Simulation summary

[r²SCAN] Al6AgCuNi4 (C2/m): average distance from Cu to its 14 nearest neighbors = 2.725 Å, average distance from Ag to its 14 nearest neighbors = 2.735 Å
[HSE06] TiW3C4 (Amm2): atomic volume = 10.3 Å³/atom